Within r2SCAN on HSE06 geometries, V_Al-Si_Al in α-Al₂O₃ (R-3c, #167) (charge 0, spin 1, about C1 symmetry, nucleus: Al with 6 O at 1.84 to 1.99 Å, 1.87 Å from the atom with the most spin, mean of 2 alike) is found to have an aluminum-27 nuclear quadrupole coupling eQV_zz/h of -1.63 MHz and a spin-up minus spin-down electron count in the atom's Voronoi cell of -0.005 electrons.
Within DFT-HSE06, B on Al's site in wurtzite AlN (P63mc) (charge +1, spin 1/2, about Cs symmetry, nucleus: Al with 4 N at 1.87 to 1.90 Å, 1.9 Å from the atom with the most spin) is found to have an aluminum-27 nuclear quadrupole coupling eQV_zz/h of 5.46 MHz, a η_EFG of 0.10, a spin-up minus spin-down electron count in the atom's Voronoi cell of 0.002 electrons, an atomic s spin population ρs (PAW sphere) of -0.003 electrons, a p-projected spin magnetization within the atom's PAW sphere of -0.004 electrons and a d-orbital spin population in the atom's PAW sphere of 0.004 electrons.